r²SCAN+rVV10 on r²SCAN geometries run on Si (elemental silicon) (space group Fd-3m, #227), cleavage along a (111) plane doped with P at Si sites, 7.8 P per nm² or 1 per primitive cell of the plane, neutral cell, cut between atomic planes 2.36 Å apart (remark: not checked against measurements) finished: change in rigid work of separation per P atom relative to the pure crystal = -1.36 eV, critical stress σc for rigid cleavage, estimated at the r²SCAN peak-stress opening = 18.2 GPa, relative change in maximum cleavage stress with respect to the pristine crystal, estimated at the separation where the r²SCAN traction peaks = -19.8 %